First-principles data

## β-Si3N4(0001) surface terminated with 6.0 F and 6.0 NH per nm², ligand transfer F* + BCl3 → Cl* + BFCl2, which hands Cl to a top Si atom (originally bonded to 3 N and 1 F), in-plane supercell area: 1.50 nm2
r2SCAN+rVV10 results
Cl-Si distance at the transition state (a bond that the reaction forms): 2.43 Å
B-F distance at the transition state (a bond that the reaction forms): 1.44 Å
B-Cl distance at the transition state (a bond that the reaction breaks): 1.94 Å
F-Si distance at the transition state (a bond that the reaction breaks): 2.23 Å
lower bound on the transition state's imaginary frequency: 154 cm-1

## clean W(110) surface, reaction Si2Cl6 → Si2Cl5* + Cl*, 1.13 nm² periodic slab model
r2SCAN+rVV10 results
Cl-Si distance at the transition state (a bond that the reaction breaks): 2.09 Å
lower bound on the transition state's imaginary frequency: 132 cm-1

## clean Si(001)-(2×1) apart from the reaction site, reaction SiHCl2* → SiHCl* + Cl* (decomposition of an adsorbed fragment; the group's Cl moves to a surface Si atom that is three or more bonds from its site, and its Si atom bonds to a surface Si atom that is two bonds from its site) at the two atoms of one dimer (Si-SiHCl2 and Si-H), 2.36 nm² simulation cell
r2SCAN+rVV10 results
Cl-Si distance at the transition state (a bond that the reaction forms): 2.27 Å
Si-Si distance at the transition state (a bond that the reaction forms): 3.14 Å
Si-Cl distance at the transition state (a bond that the reaction breaks): 2.55 Å
lower bound on the transition state's imaginary frequency: 187 cm-1

## amorphous SiO2 with 4.1 OH per nm², reaction WCl5 → WCl4* + Cl*, 1.45 nm² cell
r2SCAN+rVV10 results
remark: one patch of a glass that a learned potential made; the slab has a lower form
Cl-Si distance at the transition state (a bond that the reaction forms): 2.46 Å
Si-O distance at the transition state (a bond that the reaction breaks): 2.15 Å
lower bound on the transition state's imaginary frequency: 145 cm-1